Computed values

Compound  Symmetry  System  Functional  Remark  Result
TiNbMoGa  P4mm  -  PET-OMat-S (machine-learned potential)  -  frequency of the lowest Γ-point optical mode (negative values denote imaginary frequencies) 149.7 cm-1
AuCs2As  Cmcm, #63  pressure: 4 GPa  DFT (PBEsol)  doubtful  εs 13.3